Computed values

We ran r²SCAN on P diffusion along the Σ5 (310)[001] symmetric tilt grain boundary in fcc Cu (remark: this method missed its lab check) and found that its substitutional P energy relative to the most stable P site there is 0.00 eV, its energy of substitutional P paired with an Cu-site vacancy, relative to the lowest-energy P state there is 0.38 eV and its energy of interstitial or interstitialcy P above the most favourable P configuration there is 0.10 eV.